The initial uptake of MoO2Cl2 after the inhibitor butanal (100 Pa; a layer with a one-molecule gap in each cell wherever it stays) on bare Mo(110) versus hydroxylated monoclinic ZrO2(-111), with 4.5 bridging OH per nm² (precursor at 10 Pa) was studied in transition-state theory on optB88-vdW//r2SCAN+rVV10 (no better than guessing on published processes) (remark: r2SCAN+rVV10 missed its lab check on sticking probabilities; first steps on ideal surfaces, not a film's selectivity; this approach missed its lab check on selectivity; uptake on Mo(110) is rough; uptake on ZrO2 is rough), where its decadic logarithm of the uptake rate ratio r(Mo(110))/r(ZrO₂) at 250 °C equals 0.0, its decadic logarithm of the uptake rate ratio r(Mo(110))/r(ZrO₂) at 400 °C equals 0.0 and its decadic logarithm of the uptake rate ratio r(Mo(110))/r(ZrO₂) at 550 °C equals -0.4.